compound	space group	system	theory	remark	result
diamond cubic Si	No. 227	point defect Au_Si, charge +1, spin 1, about Cs symmetry, nucleus: Si with 4 Si at 2.35 to 2.36 Å, 5.95 Å from the atom with the most spin, mean of 2 alike	r2SCAN on HSE06 geometries	the ground state is unsure	net spin on the atom (in its Voronoi cell) 0.030 electrons
4H-SiC	No. 186	Ti_Si-Va_C, 4H polytype, charge +1, spin 1/2, on the hexagonal site of C and the quasi-cubic site of Si, about Cs symmetry, nucleus: Ti with 3 C at 2.00 to 2.13 Å, part of the defect and with the most spin	DD-PBE0 on HSE06 geometries	-	net spin on the atom (in its Voronoi cell) 0.420 electrons
β-Si3N4	-	Al_Si-C_Si, charge 0, spin 1/2, about C1 symmetry, nucleus: Si with 4 N at 1.72 to 1.74 Å, 1.72 Å from the atom with the most spin, the lower in isotropic coupling's size of 2 such	PBEsol on HSE06 geometries	-	net spin on the atom (in its Voronoi cell) 0.012 electrons
monoclinic HfO2	-	point defect W_Hf, charge 0, spin 1, about C1 symmetry, nucleus: Hf with 7 O at 2.04 to 2.25 Å, 3.4 Å from the atom with the most spin	HSE06	-	net spin on the atom (in its Voronoi cell) 0.003 electrons; net d spin on the atom (in its PAW sphere) 0.002 electrons
low quartz (SiO2)	-	Ge_Si-F_i, charge 0, spin 1/2, about C1 symmetry, nucleus: Si with 4 O at 1.60 to 1.67 Å, 1.67 Å from the atom with the most spin	HSE06	HSE06, which gave the structure, may spread the hole too far	net spin on the atom (in its Voronoi cell) -0.005 electrons; net s spin on the atom (in its PAW sphere) -0.003 electrons; net p spin on the atom (in its PAW sphere) -0.007 electrons; net d spin on the atom (in its PAW sphere) 0.002 electrons
Si2N2O	Cmc21	B on Si's site next to a vacancy of O, charge 0, spin 1/2, about C1 symmetry, nucleus: Si with 3 N at 1.73 to 1.74 Å, with the most spin	PBEsol on HSE06 geometries	-	net spin on the atom (in its Voronoi cell) 0.623 electrons
rock-salt MgO	-	point defect C_O, charge +3, spin 1/2, about Cs symmetry, nucleus: Mg with 5 O at 1.96 to 2.15 Å and 1 C at 2.19 Å, 2.19 Å from the atom with the most spin, mean of 2 alike	PBEsol on HSE06 geometries	this charge is never the stable one	net spin on the atom (in its Voronoi cell) 0.014 electrons